{"compound": "Hf2TiNbN4", "space_group": "Pmn2_1", "system": "under biaxial strain of +2% in the (001) plane", "method": "PET-OMAD-S (machine-learned potential)", "strain energy [meV/atom]": 13.39, "⟨σ∥⟩ (tension positive) [GPa]": 9.791}
{"compound": "ordered AgTa0.5Nb0.5O3", "space_group": "R3", "system": "under biaxial strain of -2% in the (0001) plane", "method": "rev-vdW-DF2", "strain energy [meV/atom]": 7.810, "⟨σ∥⟩ (tension positive) [GPa]": -5.191}
{"compound": "ordered MoS1.5Se0.5", "space_group": "Imm2", "system": "under biaxial strain of +3% in the (001) plane", "method": "GFN1-xTB (tight binding)", "remark": "doubtful: it relaxed to a cell whose proportions differ from the given one's by over 8%", "strain energy [meV/atom]": 10.21, "⟨σ∥⟩ (tension positive) [GPa]": 2.709}
{"compound": "PdNi6Al", "space_group": "P4/mmm", "system": "(001) plane strained biaxially by +1.6%, remaining dimensions unchanged", "method": "EAM (force field)", "strain energy [meV/atom]": 4.977, "⟨σ∥⟩ (tension positive) [GPa]": 3.776}
{"compound": "rock-salt SnP", "space_group": "Fm-3m", "system": "-3% uniaxial strain along [001]", "method": "MACE-MPA-0 (machine-learned potential)", "strain energy [meV/atom]": 11.97, "uniaxial normal stress (compression negative) [GPa]": -6.304}
{"compound": "hexagonal La2O3", "space_group": "P-3m1", "system": "-3% biaxial strain in the (0001) plane, other dimensions held", "method": "PET-MAD-S 1.6 (machine-learned potential)", "strain energy [meV/atom]": 32.41, "⟨σ∥⟩ (tension positive) [GPa]": -11.41}
{"compound": "ordered Ge0.625Si0.375", "space_group": "Pmm2", "system": "+0.75% strain applied along the [100] axis", "method": "r2SCAN", "strain energy [meV/atom]": 0.536, "uniaxial normal stress (compression negative) [GPa]": 1.133}
{"compound": "ZrMoP", "space_group": "P-62m", "system": "under biaxial strain of +0.8% in the (0001) plane", "method": "CHGNet 0.3.0 (machine-learned potential)", "strain energy [meV/atom]": 1.275, "⟨σ∥⟩ (tension positive) [GPa]": 1.445}
{"compound": "WS2", "system": "sheet, +1% biaxial strain in its plane", "method": "Stillinger-Weber (force field)", "strain energy [meV/atom]": 2.709, "average in-plane stress (tensile positive) [N/m]": 1.498}
{"compound": "tetragonal perovskite potassium niobate", "system": "+1.6% strain applied along the [100] axis", "method": "PBEsol", "strain energy [meV/atom]": 3.213, "uniaxial normal stress (compression negative) [GPa]": 5.206}
{"compound": "chalcopyrite zinc germanium arsenide", "space_group": "I-42d", "system": "(110) plane strained biaxially by -1.5%, remaining dimensions unchanged", "method": "PET-MAD-S 1.6 (machine-learned potential)", "strain energy [meV/atom]": 5.113, "⟨σ∥⟩ (tension positive) [GPa]": -2.519}
{"compound": "Ba2PCl", "space_group": "R-3m", "system": "+1.5% strain applied along the [1-100] axis", "method": "LDA", "strain energy [meV/atom]": 1.021, "uniaxial normal stress (compression negative) [GPa]": 0.708}